Calculated properties

Within r2SCAN+SOC, ZrBeSi (space group P6₃/mmc) (remark: The undoped crystal's own electrons and holes change the coefficient by 10 μV/K or more up to 10²¹ per cm³ at 300 K, up to 10²¹ at 600 K and up to 10²¹ at 900 K, and the second set's often at heavier doping and lower temperature too. Those values, of which some even have their sign reversed, hang on the overlap, and on giving electrons and holes the same relaxation time. HSE06 gives these bands no gap) is found to have an intrinsic Seebeck coefficient at 300 K with DOS scattering of -17 μV K⁻¹, an intrinsic Seebeck coefficient at 600 K with DOS scattering of -28 μV K⁻¹ and an intrinsic Seebeck coefficient at 900 K with DOS scattering of -29 μV K⁻¹.
Gd₃NbO₇ (space group P-1) was studied in DFT (r2SCAN), where its O a-axis RMS displacement at 298 K equals 0.079 Å, its b-axis RMS displacement of O at 298 K equals 0.093 Å and its rms displacement of O along c at 298 K equals 0.088 Å.
Within DFT (r2SCAN), CaGa₂S₄ (space group Fddd) (calculated at 300 K) is found to have a lattice contribution to the thermal conductivity parallel to a of 2.9 W/m·K, a lattice thermal conductivity along [010] of 2.1 W/m·K and a phonon thermal conductivity parallel to c of 1.5 W/m·K.
Positive charge carriers (holes) in K₂U₂O₇ (space group P2₁/c) was studied in HSE06+SOC, where its thermoelectric power (TEP) at 300 K with doping of 1e+18 per cubic centimetre equals 646 μV K⁻¹, its thermoelectric power (TEP) at 300 K with doping of 1e+19 per cubic centimetre equals 448 μV K⁻¹, its thermoelectric power (TEP) at 300 K with doping of 1e+20 per cubic centimetre equals 254 μV K⁻¹ and its thermoelectric power (TEP) at 300 K with doping of 1e+21 per cubic centimetre equals 89 μV K⁻¹.
Mobile electrons in Sc(IO₃)₃ (space group R-3) was studied in r2SCAN+SOC, where its thermoelectric power (TEP) at 900 K with doping of 1e+18 per cubic centimetre equals -786 μV K⁻¹, its thermoelectric power (TEP) at 900 K with doping of 1e+19 per cubic centimetre equals -587 μV K⁻¹, its thermoelectric power (TEP) at 900 K with doping of 1e+20 per cubic centimetre equals -388 μV K⁻¹ and its thermoelectric power (TEP) at 900 K with doping of 1e+21 per cubic centimetre equals -188 μV K⁻¹.
Within HSE06+SOC, positive charge carriers (holes) in ordered Hf₀.₇₅Zr₀.₂₅O₂ (space group P-1) is found to have a thermoelectric power (TEP) at 300 K with doping of 1e+18 per cubic centimetre of 678 μV K⁻¹, a thermoelectric power (TEP) at 300 K with doping of 1e+19 per cubic centimetre of 480 μV K⁻¹, a thermoelectric power (TEP) at 300 K with doping of 1e+20 per cubic centimetre of 287 μV K⁻¹ and a thermoelectric power (TEP) at 300 K with doping of 1e+21 per cubic centimetre of 110 μV K⁻¹.
BaPd(SeO₃)₂ (space group C2/c) was studied in DFT (r2SCAN), where its upper limit of the phonon spectrum equals 845 cm-1, its centroid of the phonon DOS equals 332 cm-1, its first-moment Debye temperature equals 636 K, its width of the widest forbidden frequency range between phonon bands equals 96 cm-1, its zero-point vibrational energy (ZPVE) equals 61.7 meV per atom and its specific heat c_v at 298 K equals 0.389 kJ/(kg K).
Within DFT (r2SCAN), NaEuAsS₄ (space group Ama2) (calculated at 300 K) is found to have a phonon thermal conductivity in the a direction inside one 100 nm grain of 0.44 W/m·K, a lattice thermal conductivity κ_L of an individual 100 nm crystallite along the b axis of 0.54 W/m·K and a single-grain lattice thermal conductivity κ_l (c axis, 100 nm grain) of 0.48 W/m·K.
Within r2SCAN+SOC, Hg2ZnS3 (space group P3m1) (remark: The undoped crystal's own electrons and holes change the coefficient by 10 μV/K or more up to 10¹⁹ per cm³ at 600 K and up to 10¹⁹ at 900 K, and the second set's often at heavier doping and lower temperature too. Those values, of which some even have their sign reversed, hang on the gap, and on giving electrons and holes the same relaxation time. r2SCAN usually makes a gap too narrow. HSE06 gives these bands a gap of 0.97 eV) is found to have a thermoelectric power of the undoped crystal at 300 K of -467 μV K⁻¹, a thermoelectric power of the undoped crystal at 600 K of -229 μV K⁻¹ and a thermoelectric power of the undoped crystal at 900 K of -159 μV K⁻¹.
3R-NbSe₂ was studied in r2SCAN+rVV10, where its mean Nb on-site force constant equals 243 N/m and its mean Se on-site force constant equals 144 N/m.
Sr₄Cu₂Fe₃O₈Se₂ (space group I4/mmm) was studied in DFT (r2SCAN), where its rms displacement of Sr along c at 298 K equals 0.094 Å, its root-mean-square displacement of strontium perpendicular to the c axis at 298 K equals 0.085 Å, its rms displacement of Cu along c at 298 K equals 0.127 Å, its root-mean-square displacement of copper perpendicular to the c axis at 298 K equals 0.118 Å, its rms displacement of Fe along c at 298 K equals 0.069 Å and its root-mean-square displacement of iron perpendicular to the c axis at 298 K equals 0.069 Å.
Sr4NiO6 (space group R-3c) was studied in r2SCAN+U, where its clamped-ion dielectric permittivity ε(∞) equals 4.80, its ionic contribution to the dielectric constant equals 10.4, its index of refraction equals 2.19, its double refraction equals 0.029, its below-bandgap Fresnel reflectance equals 0.139 and its electronic polarizability α_e equals 20.9 Å³ per formula unit.
Within r2SCAN+SOC, NbRhSi (space group Pnma) (remark: The undoped crystal's own electrons and holes change the coefficient by 10 μV/K or more up to 10²¹ per cm³ at 300 K, up to 10²¹ at 600 K and up to 10²¹ at 900 K, and the second set's often at heavier doping and lower temperature too. Those values hang on the overlap, and on giving electrons and holes the same relaxation time. HSE06 gives these bands no gap) is found to have a thermoelectric power of the undoped crystal parallel to the a axis at 300 K of 15 μV K⁻¹, a thermoelectric power of the undoped crystal parallel to the a axis at 600 K of 18 μV K⁻¹, a thermoelectric power of the undoped crystal parallel to the a axis at 900 K of 15 μV K⁻¹, a thermoelectric power of the undoped crystal parallel to the b axis at 300 K of 9 μV K⁻¹, a thermoelectric power of the undoped crystal parallel to the b axis at 600 K of 6 μV K⁻¹ and a thermoelectric power of the undoped crystal parallel to the b axis at 900 K of 3 μV K⁻¹.
Within r2SCAN+rVV10, AgMgGaSe₃ (space group Cm) (calculated at 300 K) is found to have a lattice contribution to the thermal conductivity parallel to a of 1.2 W/m·K, a lattice thermal conductivity along [010] of 2.0 W/m·K and a phonon thermal conductivity parallel to c of 1.3 W/m·K.
Within r2SCAN+U, Cs₂RbMn₂F₇ (space group I4/mmm) (calculated at 300 K) is found to have a phonon frequency below which 50% of the heat is carried of 41 cm-1 and a phonon frequency below which 90% of the heat is carried of 221 cm-1.
Within DFT (r2SCAN), FeNi₅ (space group Cmmm) is found to have a lattice vibrational free energy at 50 K of 39 meV per atom, a lattice vibrational free energy at 100 K of 38 meV per atom, a lattice vibrational free energy at 200 K of 25 meV per atom, a lattice vibrational free energy at 298 K of 2 meV per atom, a lattice vibrational free energy at 600 K of -109 meV per atom and a lattice vibrational free energy at 1000 K of -316 meV per atom.
Ba3AlS4Cl (space group Pnma) was studied in hybrid DFT (HSE06), where its clamped-ion dielectric permittivity ε(∞) equals 4.25, its index of refraction equals 2.06, its double refraction equals 0.036, its below-bandgap Fresnel reflectance equals 0.120 and its electronic polarizability α_e equals 30.5 Å³ per formula unit.
Within DFT (r2SCAN), Sr₁₀MgRu₄O₂₀ (space group I4/m) (calculated at 600 K) is found to have a lattice thermal conductivity of 2.2 W/m·K, a k_L (no isotope scattering) of 2.2 W/m·K, a phonon thermal conductivity for a grain size of 100 nm of 1.9 W/m·K, a lattice thermal diffusivity α_L of 0.78 mm²/s, a C_V of 2.86 MJ/(m³ K) and an anharmonic phonon linewidth as a percentage of phonon frequency (weighted by heat capacity) of 5.8.
MgCrBO₄ (space group Pnma) (calculated at 300 K) was studied in r2SCAN+U, where its median mean free path (MFP) of heat-conducting phonons equals 52 nm, its median phonon group velocity (heat-carrying modes) equals 4.9 km/s and its median heat-carrier lifetime equals 9.8 ps.
Mobile electrons in Ga₂SbS₄ (space group P4/nnc) was studied in r2SCAN+SOC, where its maximum power factor divided by relaxation time at 300 K equals 7.1 ×10¹⁰ W/(m K² s), its maximum power factor divided by relaxation time at 600 K equals 8.5 ×10¹⁰ W/(m K² s) and its maximum power factor divided by relaxation time at 900 K equals 8.2 ×10¹⁰ W/(m K² s).
BeCdSi₂As₄ (space group I-4) was studied in DFT (r2SCAN), where its powder SHG coefficient equals 60.2 pm/V, its largest nonlinear optical coefficient d with fundamental and second harmonic polarised in the same direction equals 82.2 pm/V and its Miller's delta equals 0.066 pm/V.
Within DFT (r2SCAN), SrMgF₄ (space group Cmc2₁) (remark: without LO-TO splitting) is found to have a maximum zone-center phonon frequency (no LO-TO splitting) of 518 cm-1.
Ag3Cu3P2S8 (space group P1) was studied in DFT (r2SCAN), where its P a-axis RMS displacement at 298 K equals 0.088 Å, its b-axis RMS displacement of P at 298 K equals 0.092 Å, its rms displacement of P along c at 298 K equals 0.091 Å, its S a-axis RMS displacement at 298 K equals 0.105 Å, its b-axis RMS displacement of S at 298 K equals 0.117 Å and its rms displacement of S along c at 298 K equals 0.109 Å.
Mobile electrons in CuAlGeSe₄ (space group I-4) was studied in r2SCAN+SOC, where its thermoelectric power (TEP) at 600 K with doping of 1e+18 per cubic centimetre equals -591 μV K⁻¹, its thermoelectric power (TEP) at 600 K with doping of 1e+19 per cubic centimetre equals -394 μV K⁻¹, its thermoelectric power (TEP) at 600 K with doping of 1e+20 per cubic centimetre equals -210 μV K⁻¹ and its thermoelectric power (TEP) at 600 K with doping of 1e+21 per cubic centimetre equals -81 μV K⁻¹.